Calculated properties

compound	space group	functional	remark	result
TiNa₂Se₃	P2₁/m, No. 11	r2SCAN shifted to the HSE06 gap	-	static refractive index n(0) 2.85; clamped-ion dielectric permittivity ε(∞) 8.12; real part of the complex refractive index at 589 nm 3.38; optical anisotropy Δn in the long-wavelength limit 0.568; birefringence at a wavelength of 589 nm 0.630; lowest photon energy with direct absorption coefficient α_dir ≥ 1 μm⁻¹ 1.50 eV
ErTiGe	P4/nmm	r2SCAN	4f moments left out	d(log moment)/d(log volume) 0.36; B 96.7 GPa
Au₄SrBa₄	C2/m, No. 12	r2SCAN	-	resistivity–mean free path product along the worst axis 33.1 ×10⁻¹⁶ Ω m²
BaSeO4	P21/c	r2SCAN	-	stiffness matrix element C46 -4.5 GPa